Computed values

Formula; Space group; Functional; E_mix (ref. Mg2Hg2STe3 and Mg2Hg2SeTe3, both P3m1) [meV/atom]
Mg4Hg4SeSTe6; Cm, no. 8; GGA-PBEsol; -0.214